Simulation summary

Sr2Ag4GaSn3 in P-4m2
functional: r²SCAN
B0: 58 GPa

C2H10CeCl3O3 in P-1, no. 2
functional: r²SCAN+rVV10
energy above hull (E_hull): 84 meV per atom
cohesive energy: 4.01 eV atom⁻¹
calculated density: 2.42 g/cm^3

intermetallic LaIr2Sn2 in P21/m, no. 11
functional: r²SCAN
mean Bader basin volume V_Bader of La: 22.1 Å3
mean Bader basin volume V_Bader of Ir: 24.9 Å3
mean Bader basin volume V_Bader of Sn: 19.7 Å3

cesium lead sulfide Cs6PbS4 in P63mc, no. 186
functional: r²SCAN+rVV10
modulus of rigidity: 6.0 GPa
E: 16.0 GPa
ν: 0.34
calculated density: 4.35 g/cm^3
modulus of hydrostatic compression: 14.3 GPa
universal anisotropy index A^U: 1.5

strontium tantalum oxide Sr4Ta2O9 in Pbcn, no. 60
functional: r²SCAN
volume per atom: 15.3 Å3/atom

ScCuP2 in Fmm2
functional: r²SCAN
resistivity × MFP, worst axis: 96.1 ×10⁻¹⁶ Ω m²

calcium rhodium tin germanide Ca2RhSnGe in C2/m, no. 12
functional: r²SCAN
Ge 4s orbital occupancy per atom: 1.6
EF-referenced center of mass of the occupied Ge 4s partial DOS: -8.24 eV
Ge 4p orbital occupancy per atom: 3.6
EF-referenced center of mass of the occupied Ge 4p partial DOS: -2.02 eV

NaAt in Fm-3m, no. 225
functional: HSE06
calculated minimum direct energy gap: 3.41 eV
calculated E_gap with SO coupling: 2.42 eV
calculated direct gap Eg,dir with spin-orbit coupling included: 2.42 eV

Ga2Ba4NaB8O18Br3 in P42nm, no. 102
functional: HSE06
calculated Eg: 4.83 eV

YAsSe in I4/mmm, no. 139
functional: r²SCAN
imaginary part of the interband dielectric function at 0.5 eV: 3.1
imaginary part of the interband dielectric function at 0.75 eV: 4.6
imaginary part of the interband dielectric function at 1 eV: 13
imaginary part of the interband dielectric function at 1.25 eV: 7.8
imaginary part of the interband dielectric function at 1.5 eV: 5.5
imaginary part of the interband dielectric function at 2 eV: 4.0

Zr4ON in C2/c, no. 15
functional: r²SCAN
ε1 at 633 nm: -0.44
optical dielectric constant (imaginary part, 633 nm): 18

C20H23N3O7 in P1
functional: r²SCAN+rVV10
N 2p orbital occupancy per atom: 3.6
normalized first moment of the occupied N 2p projected density of states about the VBM: -6.17 eV

intermetallic Mg5FeRh6 in Immm, no. 71
functional: r²SCAN
density of electronic states at εF: 0.46 per eV per atom

Ge3N4 in I-43d, no. 220
functional: HSE06
calculated minimum direct energy gap: 3.46 eV
calculated E_gap with SO coupling: 3.42 eV

apatite-type V3Pb5O12Cl
functional: r²SCAN
me* (∥ ab): 5.3 m_0
electron effective mass along the c axis: 2.6 m_0

potassium thallium lead chloride KTlPb2Cl8 in P2/m, no. 10
functional: r²SCAN+rVV10 shifted to the HSE06 gap
n(0): 1.97
ion-clamped dielectric constant: 3.87
index of refraction at 589 nm: 2.09
double refraction at long wavelengths: 0.076
Δn at 589 nm: 0.148
direct absorption edge (α = 1 μm⁻¹): 2.50 eV

La8PSe4S3 in R-3m, no. 166
functional: r²SCAN+rVV10
density of electronic states at εF: 0.48 per eV per atom

intermetallic Mg2AuGa in P21/m, no. 11
functional: r²SCAN
zz component of the Ga electric-field-gradient tensor in its principal axis system: 8.21 ×10²¹ V/m²
EFG asymmetry (Ga): 0.32
unsigned quadrupole coupling constant (QCC) of Ga: 34.0 MHz
highest ν_NQR(Ga): 17.3 MHz

CuAu-I ordered GaInAs2 in P-4m2, no. 115
functional: r²SCAN+rVV10 shifted to the HSE06 gap
n(0): 3.39
ion-clamped dielectric constant: 11.5
index of refraction at 589 nm: 3.87
double refraction at long wavelengths: 0.016
Δn at 589 nm: 0.026
direct absorption edge (α = 1 μm⁻¹): 0.81 eV

MgHf2Zr in P4/mmm
functional: r²SCAN
mean Bader basin volume V_Bader of Mg: 8.7 Å3
mean Bader basin volume V_Bader of Hf: 31.3 Å3
mean Bader basin volume V_Bader of Zr: 18.8 Å3

sodium lead uranium selenide Na2Pb2USe6 in C2/m, no. 12
functional: r²SCAN+rVV10
Pb 6s orbital occupancy per atom: 1.9
normalized first moment of the occupied Pb 6s projected density of states about the VBM: -6.69 eV
Pb 6p orbital occupancy per atom: 1.6
U 6d orbital occupancy per atom: 2.9
U 5f orbital occupancy per atom: 2.8
normalized first moment of the occupied U 5f projected density of states about the VBM: -1.05 eV

lanthanum magnesium hafnium oxide La8MgHf4O20 in Pm, no. 6
functional: r²SCAN
O 2p orbital occupancy per atom: 4.8
normalized first moment of the occupied O 2p projected density of states about the VBM: -4.84 eV

Ca4NpN4 in C2/m
functional: r²SCAN
mean Bader basin volume V_Bader of Ca: 14.4 Å3
mean Bader basin volume V_Bader of Np: 15.9 Å3
mean Bader basin volume V_Bader of N: 17.0 Å3

scandium platinum silicide Sc2Pt3Si5 in Ibam, no. 72
functional: r²SCAN
imaginary part of the interband dielectric function at 0.5 eV: 47
imaginary part of the interband dielectric function at 0.75 eV: 27
imaginary part of the interband dielectric function at 1 eV: 28
imaginary part of the interband dielectric function at 1.25 eV: 29
imaginary part of the interband dielectric function at 1.5 eV: 24
imaginary part of the interband dielectric function at 2 eV: 21